[HSE06 hybrid DFT] Si, Os interstitial (Os(i)), charge 0, spin 1, about Td symmetry, nucleus: Si with 4 Si at 2.32 to 2.35 Å, 4.78 Å from the atom with the most spin, mean of 4 alike (remark: the isotropic part lacks core polarization): smallest-magnitude principal value of the ²⁹Si hyperfine tensor = 5.52 MHz, ²⁹Si principal hyperfine coupling constant (intermediate in magnitude) = 5.52 MHz, largest-magnitude principal value of the ²⁹Si hyperfine tensor = 6.57 MHz
[RPBE on r2SCAN geometries] single interstitial Ru atom in a-Ti47N33O20, initially placed in the largest voids and relaxed, averaged over sites (remark: the same calculation in r2SCAN missed its lab check; a learned potential made the glass; single hops understate the barrier to diffusion): lowest single-hop migration barrier = 1.25 eV, insertion energy at the transition state of the easiest hop, with respect to bulk Ru = 3.06 eV
[RPBE//rev-vdW-DF2] CH4 on CH-precovered Ru(0001) (13.8 CH/nm²), in-plane cell area 1.02 nm² (remark: the same calculation in rev-vdW-DF2 missed its lab check on clean surfaces): energy of adsorption (negative = exothermic) = 0.09 eV, ΔΔE_ads vs. clean surface (positive = weaker binding) = -0.02 eV
[r2SCAN ΔSCF on r2SCAN+rVV10 geometries] α-cristobalite SiO2(101) surface with 2.4 OSi(CH3)3 and 2.4 OH groups per nm², C atom (in C3H6O; bonded to O and 2 C, and to C of the surface) of reacted acetone (turned into C4H9O (with CH3 from the slab, on Si)), surface coverage 0.61 nm⁻² (remark: its lab check passed, but had no case like this; one of several forms of this termination; other products may be lower): carbon 1s ionisation energy referred to the adsorbate-free surface's vacuum level after calibration against a single measured line = 291.21 eV
[PBE0-D3(BJ)//ωB97X-D3(BJ)] the gas-phase dissociation BHEt → BEt + H (remark: not checked against measurements): D_0 = 3.37 eV
[PBE0-D3(BJ)//ωB97X-D3(BJ)] the gas-phase ligand exchange SnCl4 + SiH2I2 → SnCl3I + SiH2ClI (remark: not checked against measurements): enthalpy change from reactants to products at 298 K = -35.2 kJ/mol
[HISS] near-interface Al dangling bond back-bonded to three N for Si3N4 on polar Al0.25Ga0.75N faces, in Al0.25Ga0.75N, 0.7 Å from the metal-polar Al0.25Ga0.75N(0001)/Si3N4 interface (no. 1) (remark: one site in one model; shallow levels aren't counted): equilibrium trap charge state with the Fermi level at Ev of Al0.25Ga0.75N = 1 e, stable defect charge state at EF = EC of Al0.25Ga0.75N = 0.00 e
[rev-vdW-DF2] decomposition of chemisorbed or physisorbed AlHCl2 to surface-bound AlCl2 and H on Al/Ni-terminated NiAl(110) (remark: this method puts whole depositions too far uphill): ΔE_rxn (species adsorbed separately) = -0.12 eV
[HSE06 on r2SCAN geometries] amorphous indium zinc oxide with an atomic In:Zn ratio of 1:3, Zn atom (neighbours O at 1.90, 2.06, 2.09 and 2.10 Å; H at 1.72 Å; nearest metal Zn at 2.86 Å; 1.72 Å from the defect) at interstitial H (charge 0; as H on metal; nearest metals Zn at 1.7 Å, Zn at 2.0 Å, Zn at 2.0 Å, Zn at 2.7 Å and Zn at 3.1 Å) (remark: a learned potential made the glass; the structure isn't a minimum in HSE06; this form is never the stable one in HSE06): local s spin magnetization inside the PAW sphere = 0.008 electrons, α minus β p-electron population in the atom's PAW sphere = 0.009 electrons, d spin density integrated over the atom's PAW sphere = 0.055 electrons
[r2SCAN meta-GGA] monoclinic HfO2 (space group P21/c), C interstitial (C(i)), spin-polarized, total moment 1 μB at charge state -3 and 0 μB at charge state -4, not the lowest-energy structure but a metastable one at charge state -3 (remark: one charge is never the lowest (negative U); the same atoms are lower as another defect; the host also self-traps holes; from an extrapolated curve; such barriers missed their lab check, and real ones can be far lower): hole capture barrier Eb (classical, CCD, initial charge state q = -4) = 1.47 eV
[transition-state theory on optB88-vdW//r2SCAN+rVV10] bare W(110) slab, Si2Cl6 adsorbed on a full inhibitor layer of butanethiol (bound by BuSH → C4H9* + S* + ½ H2; 2.7 per nm²), less one molecule per cell,, A = 1.48 nm², P = 10 Pa (remark: not checked against measurements; with estimated vibrations): log10(equilibrium coverage) of the molecularly adsorbed species at 400 °C, as a fraction of sites and with reactions neglected = -8.6
[r2SCAN meta-GGA] InP, Au-for-In substitution (Au(In)), M_tot = 1 μ_B at q = -1, M_tot = 0 μ_B at q = -2 (remark: such values missed their lab check): emission bandwidth at 0 K for electron capture by a center of charge -1 = 0.11 eV, spectral width of the emission at T = 0 K (h⁺ capture, initial q = -2) = 0.11 eV
[r2SCAN with semicore states] non-crystalline In–Ga–Zn oxide with [In]:[Ga]:[Zn] = 1:1:2, O atom (bonded to 1 Ga and 3 Zn at 1.87 to 2.23 Å), no defects, quench #3 (remark: such values missed their lab check; a learned potential made the glass): C_Q (e²qQ/h) of ¹⁷O = 3.09 MHz
[PBE0-D3(BJ)//ωB97X-D3(BJ)] dissociative electron attachment to gas-phase HfF2Cl yielding HfFCl⁻ + F (remark: not checked against measurements): thermodynamic energy threshold E_thr at 0 K = 5.64 eV
[r2SCAN meta-GGA] non-crystalline In–Ga–Zn oxide with [In]:[Ga]:[Zn] = 1:3:6, Zn atom (bonded to 4 O; 2.54 Å from the defect) at an O vacancy (charge +2; the missing O was bonded to 1 Ga and 3 Zn; nearest metals Zn at 2.1 Å, Ga at 2.3 Å, Zn at 2.5 Å, Zn at 2.6 Å and Zn at 3.1 Å) (remark: such values missed their lab check; a learned potential made the glass; includes a lasting rearrangement of the glass): QCC C_Q for Zn-67 = 31.5 MHz, asymmetry parameter of the nuclear quadrupole interaction = 0.21
[r2SCAN meta-GGA] GaN, Sc-vacancy pair (Sc(Ga)–V(N)), M_tot = 1 μ_B at q = 0, M_tot = 2 μ_B at q = -1 (remark: the spin is unsure; one charge would lose its carrier to a band; such barriers missed their lab check, and real ones can be far lower): classical electron-capture energy barrier from the crossing of the configuration-coordinate curves, initial charge 0 = 0.22 eV, Marcus barrier for conduction-band electron capture by the 0 charge state = 0.22 eV, Eb (Marcus), hole capture, q = -1 = 1.61 eV
[DFT-LDA] tetragonal (P42/nmc) Hf0.5Zr0.5O2 with Ga on 12.5% of the cation sites and compensating vacancies on 3.12% of the O sites, clamped to the polar phase's (111) plane at 0% biaxial strain, in its own lowest orientation, one quasi-random Hf14Zr14Ga4O62 cell (remark: not checked against measurements; the tetragonal cell is distorted, and is tetragonal only on average): average high-frequency dielectric constant ε∞ = 5.19
[HSE06-D3(BJ)//r2SCAN+rVV10] β-Si3N4(0001) (NH2: 6.0 nm⁻², NH: 6.0 nm⁻²), etch step (*N)2SiF2 + MeOH(g) → (*N)SiF2(OCH3) + *NH (MeOH breaking the Si-N back bond; once the site has reacted with 1 HF; the site also has a dative bond to *NH2), simulation cell of 1.50 nm² (remark: other bonds change too): computed bandgap of the thin slab with surface states in the adsorbed-product configuration = 4.32 eV
[r2SCAN meta-GGA] BN (space group F-43m), B-site Ca at the (111) ISF, charge state -1: net atomic charge of Ca from Bader analysis, site nearest the fault plane = 1.32 e, dNN(Ca), site closest to fault plane = 1.982 angstrom, QTAIM charge of Ca at a site remote from the fault = 1.30 e, shortest interatomic distance to Ca at a site far from the fault = 1.953 angstrom
[ωB97M-V//ωB97X-D3(BJ)] gaseous Ni(NH2NH)Cp: ΔEST (triplet minus singlet) = 16.1 kJ/mol
[binary-encounter-Bethe (BEB) theory on Hartree-Fock orbitals with an ωB97M-V threshold] gaseous BH3(AsH3), name: (arsine)trihydridoboron (remark: not checked against measurements): total electron impact ionisation cross-section at 100 eV = 7.57 Å², total electron impact ionisation cross-section at 200 eV = 5.65 Å², total electron impact ionisation cross-section at 500 eV = 3.15 Å², total electron impact ionisation cross-section at 1000 eV = 1.87 Å²
[r2SCAN meta-GGA] amorphous InGaZnO4 (cooled at 3 K/ps), O atom (bonded to 2 In and 1 Zn; 3.26 Å from the defect) at an O vacancy (charge 0; the missing O was bonded to 1 In, 1 Ga and 2 Zn; nearest metals Ga at 1.6 Å, Zn at 1.9 Å, Zn at 2.5 Å, In at 2.5 Å and Ga at 3.5 Å) (remark: such values missed their lab check; a learned potential made the glass): C_Q (e²qQ/h) of ¹⁷O = 5.58 MHz, asymmetry parameter of the nuclear quadrupole interaction = 0.61
[r2SCAN-D4//ωB97X-D3(BJ)] silyl-transfer reaction SiBr4 + SiH4 → SiH3SiBr3 + HBr in the gas phase (remark: not checked against measurements): enthalpy change from reactants to products at 298 K = 70.8 kJ/mol
[CCSD(T)//ωB97X-D3(BJ)] dissociation of BBr3 into BBr2 and Br in the gas phase (remark: not checked against measurements): D_0 = 4.19 eV